DFT results

Compound  Method  Length of the first reactant's vanadium–nitrogen bond undergoing reaction [Å]  Mayer bond order of the reacting V-N bond in the first reactant  Hirshfeld charge of V in the first reactant [e]  Second reactant's reacting H–O bond length [Å]  Mayer bond order of the reacting H-O bond in the second reactant
gas-phase protolysis of the vanadium complex V(N(CH3)2)4 by CH3OH to give V(N(CH3)2)3(CH3O) + HN(CH3)2  ωB97X-D3(BJ)  1.85  0.95  0.43  0.96  0.98